{"compound": "Ru", "space_group": "P63/mmc", "system": "cleavage through a sheet of In on Ru sites in the (0001) plane, 3.95 In per nm² or 1 per 4 primitive cells of the plane, neutral cell, cut between atomic planes 2.13 Å apart", "method": "PBEsol on rescaled r²SCAN geometries", "remark": "not checked against measurements; may be of another magnetic state", "change in work of separation per In solute atom vs. the undoped crystal, without surface relaxation [eV]": -1.84, "rigid-block cohesive strength estimated at the separation of maximum traction in r2SCAN [GPa]": 35.0, "peak traction change Δσ_max/σ_max,0 relative to the pure crystal (estimated at the r²SCAN peak opening) [%]": -16.8}